Within DFT-r2SCAN, Sc5PtZn4 (space group P4/mmm, No. 123) is found to have a C_abs/V of a small sphere in water (400–700 nm) of 20 μm²/μm³ and a C_abs/V of a small sphere in water (700–1350 nm) of 7.7 μm²/μm³.
Within r2SCAN+rVV10, ordered AuTe0.5S0.5 (space group Cm, No. 8) is found to have a C_abs/V of a small sphere in water (400–700 nm) of 15 μm²/μm³ and a C_abs/V of a small sphere in water (700–1350 nm) of 1.8 μm²/μm³.
Within DFT-r2SCAN, La2Pd4AgP3 (space group P-4m2, No. 115) is found to have a C_abs/V of a small sphere in water (400–700 nm) of 16 μm²/μm³ and a C_abs/V of a small sphere in water (700–1350 nm) of 7.6 μm²/μm³.
Hf4AlC2N (space group P63/mmc) was studied in DFT-r2SCAN, where its C_abs/V of a small sphere in water (400–700 nm) equals 14 μm²/μm³ and its C_abs/V of a small sphere in water (700–1350 nm) equals 7.0 μm²/μm³.
SrCa2Zn2 (space group Cmmm, No. 65) was studied in DFT-r2SCAN, where its C_abs/V of a small sphere in water (400–700 nm) equals 59 μm²/μm³ and its C_abs/V of a small sphere in water (700–1350 nm) equals 4.6 μm²/μm³.
LaZrAu2Ga2 (space group P-6m2, No. 187) was studied in DFT-r2SCAN, where its C_abs/V of a small sphere in water (400–700 nm) equals 15 μm²/μm³ and its C_abs/V of a small sphere in water (700–1350 nm) equals 5.4 μm²/μm³.
BaPdAuIn (space group R3m, No. 160) was studied in DFT-r2SCAN, where its C_abs/V of a small sphere in water (400–700 nm) equals 33 μm²/μm³ and its C_abs/V of a small sphere in water (700–1350 nm) equals 5.6 μm²/μm³.
Within DFT-r2SCAN, Ba2InGa4Sn3 (space group P-4m2, No. 115) is found to have a C_abs/V of a small sphere in water (400–700 nm) of 11 μm²/μm³ and a C_abs/V of a small sphere in water (700–1350 nm) of 4.6 μm²/μm³.
HfNbTe4 (space group P-3m1) was studied in r2SCAN+rVV10, where its C_abs/V of a small sphere in water (400–700 nm) equals 18 μm²/μm³ and its C_abs/V of a small sphere in water (700–1350 nm) equals 5.3 μm²/μm³.
Within r2SCAN+rVV10, Y4PTeSe2 (space group P2/m, No. 10) is found to have a C_abs/V of a small sphere in water (400–700 nm) of 24 μm²/μm³ and a C_abs/V of a small sphere in water (700–1350 nm) of 12 μm²/μm³.
ScB4 (space group P4/mbm, No. 127) was studied in DFT-r2SCAN, where its C_abs/V of a small sphere in water (400–700 nm) equals 18 μm²/μm³ and its C_abs/V of a small sphere in water (700–1350 nm) equals 9.5 μm²/μm³.
Hf2AgZn16 (space group R3m, No. 160) was studied in DFT-r2SCAN, where its C_abs/V of a small sphere in water (400–700 nm) equals 9.7 μm²/μm³ and its C_abs/V of a small sphere in water (700–1350 nm) equals 4.9 μm²/μm³.
Within DFT-r2SCAN, La3Pd4Si2 (space group C2/m) is found to have a C_abs/V of a small sphere in water (400–700 nm) of 19 μm²/μm³ and a C_abs/V of a small sphere in water (700–1350 nm) of 6.7 μm²/μm³.
Sr2Pd4Ge3Sb (space group P-4m2, No. 115) was studied in DFT-r2SCAN, where its C_abs/V of a small sphere in water (400–700 nm) equals 34 μm²/μm³ and its C_abs/V of a small sphere in water (700–1350 nm) equals 4.4 μm²/μm³.
Within r2SCAN+rVV10, Y3Bi2As (space group P-3m1, No. 164) is found to have a C_abs/V of a small sphere in water (400–700 nm) of 12 μm²/μm³ and a C_abs/V of a small sphere in water (700–1350 nm) of 4.7 μm²/μm³.
ordered LaNi2As0.5P1.5 (space group P-4m2, No. 115) was studied in DFT-r2SCAN, where its C_abs/V of a small sphere in water (400–700 nm) equals 16 μm²/μm³ and its C_abs/V of a small sphere in water (700–1350 nm) equals 7.6 μm²/μm³.